Calculated properties

Calculations on a C atom (in C7H18NSi, which has no bond to the surface; bonded to 2 H and 2 C; one of 2 alike) of reacted trimethyl(pyrrolidino)silane (turned into C7H18NSi (with H from the slab, with no bond to the surface)) on OH-terminated amorphous SiO2 (4.1 OH nm⁻²) (at a coverage of 0.69/nm²) with r2SCAN on r2SCAN+rVV10 geometries (remark: one small patch, and a learned potential made the glass; the surface is metastable, as it has a lower form; other products may be lower) yield a Q_Bader of C (ground state) of 0.03 e, a final-state Bader charge of C, including the core-hole charge of -1.07 e and an extra electrons in the adsorbate's Bader volumes with the core hole relative to the ground state (overestimate of charge transfer) of 0.06.